At the rMS-RPBEl level, the neutral Ge vacancy (next to 4 Si) in Ge₃Si₂C (I4̄m2) (54-atom supercell, elemental reference states) (remark: doubtful: it includes the strain energy of another functional's geometry) shows an E_form of 1.74 eV.
According to HSE06, Ti at the Zr position in Ruddlesden-Popper Ba₂ZrO₄ (1 of 5 replaced) has a calculated widest DOS gap near the Fermi level E_F of 4.219 eV and a calculated energy gap between occupied and unoccupied states of 4.219 eV.